According to BEEF-vdW, Zr2SiAsTe2 (P-4m2) has a near-Fermi-level density of states (DOS, window half-width ≈ 0.4 eV) of 0.288 states/eV per atom. According to HSE06, the (110) surface of ZrWO4 (I41/amd) (3.5 Å film) (remark: doubtful) has an electron affinity (EA) of 3.48 eV. According to HISS+SOC, an isolated sheet of Hf2PtS3Se3 has a computed max. energy gap near EF of 1.893 eV and a computed energy of the lowest unoccupied state relative to the highest occupied state of 1.893 eV. At the r²SCAN+D3(BJ)-ATM level, a neutral scandium-on-rhodium antisite defect (next to 7 Ga, 6 Rh and 1 Sc) in ScRh6Ga5 (C2/m) (calculated in a cell of 36 atoms) shows a near-Fermi-level density of states (DOS, window half-width ≈ 0.4 eV) of 0.377 states/eV per atom.